{"formula": "Si(111), with one OH on each top Si atom", "case": "band of the Si-O stretch of OH bonded to Si (mixed with the motion of the slab's own bonds; one mode per cell), 1.2 nm² cell", "xc": "DFT (PBEsol)", "remark": "not checked against measurements; an idealized termination; rough, from few k-points", "in-plane IR intensity per cell (x + y) [km/mol]": 63}
{"formula": "surface-hydroxylated α-Al2O3(0001) with bridge-bonded OH at an areal density of 15.3 nm⁻²", "case": "band of the O-H stretch of OH bonded to two Al (the lower in wavenumber of 2 such; 4 modes per cell) at the reacting site before the step O-H* + HfI4 → O-HfI3* + HI, 1.4 nm² supercell", "xc": "rev-vdW-DF2", "remark": "not checked against measurements", "out-of-plane IR intensity per cell [km/mol]": 27}
{"formula": "SiO2 (amorphous, surface OH: 4.1 nm⁻²)", "case": "band of the Si-O stretch of O bonded to Hf and Si (mixed with the Si-O stretch of OH bonded to Si; motion of the slab's own bonds; one mode per cell) at the reacting site before the step O-H* + O-Hf(C5H5)(NMe2)2* → (O)2Hf(C5H5)(NMe2)* + HNMe2 (earlier: HfCp(NMe2)3 binds at O-H and loses NMe2 as HNMe2), 1.5 nm² supercell", "xc": "DFT (PBEsol)", "remark": "not checked against measurements; one small patch, and a learned potential made the glass; rough, from few k-points", "in-plane IR intensity per cell (x + y) [km/mol]": 280}
{"formula": "clean Si0.25Ge0.75(001)-2×1", "case": "band of the antisymmetric Si-H stretch of SiH3 bonded to Si (one mode per cell) at the reacting site after the step SiH4(g) → SiH3* + H* (at the two atoms of one dimer (bare Si and bare Si)), 2.5 nm² supercell", "xc": "DFT (PBEsol)", "remark": "not checked against measurements; the product may have lower forms; rough, from few k-points", "in-plane IR intensity per cell (x + y) [km/mol]": 100}